Calculated properties

Task: estimate the GGA-PBE result for LuCuNBr (space group P3m1) (remark: doubtful: it includes the strain energy of another functional's geometry).
Answer: formation energy per atom -0.90 eV/atom